Calculated properties

formula, space group, method, result
C9H11BrN2O3, "P-1, #2", r²SCAN with spin–orbit coupling, valence spin splitting 0.00 meV; valence spin splitting coefficient α 0.00 eV Å; conduction spin splitting 0.00 meV; conduction spin splitting coefficient α 0.00 eV Å
CuK3O2, "P41212, #92", r²SCAN with spin–orbit coupling, valence spin splitting 0.00 meV; conduction spin splitting 0.00 meV